DFT results

At the DFT (r2SCAN) level, the recoil ejection of Sr from the surface of bare tetragonal SrTiO3(001), SrO-ended (Sr bonded to 8 O atoms of the slab and 0.19 Å lower than the highest atom, initial velocity along the outward normal, 1.21 nm² supercell, T = 0 K) shows a mean strontium-oxygen bond length to the surface before the kick of 2.69 Å, a pre-kick Bader charge of the kicked Sr of 1.62 e and an avg. Bader charge (bonded O neighbors, pre-kick) of -1.34 e.